Formula & Symmetry & Case & Method & Result \\
\hline
Li$_{2}$Ag$_{2}$TiS$_{4}$ (lithium silver titanium sulfide) & I$\bar{4}$2m & antimony atom occupying a titanium lattice site, 1 in 4 & vdW-DF-C09 & net spin magnetic moment per cell 1 μ_B; maximum local spin moment 0.169 μ_B \\
Ti$_{2}$InN (titanium indium nitride) & R3m & neutral missing indium atom, 28-atom cell & r2SCAN & average outward displacement of the defect's nearest neighbors -0.038 angstrom; maximum atomic displacement in the host lattice 0.112 angstrom \\